Computed values

compound  symmetry  functional  result
C15H15Br2NO4  No. 2  r2SCAN + SOC  energy separation of the spin-split valence bands 0.00 meV; spin-splitting parameter α of the valence band 0.00 eV Å; conduction-band spin splitting 0.00 meV; linear spin-splitting coefficient of the conduction band 0.00 eV Å
AgBaTbTe3  No. 63  r2SCAN+rVV10  4d-projected electron count per Ag site in the occupied bands 9.9; DOS-weighted average of E − E_VBM over occupied Ag 4d states -4.41 eV; 5p-projected electron count per Ba site in the occupied bands 6.0; DOS-weighted average of E − E_VBM over occupied Ba 5p states -13.58 eV; 5d-projected electron count per Tb site in the occupied bands 1.9; 5s-projected electron count per Te site in the occupied bands 1.8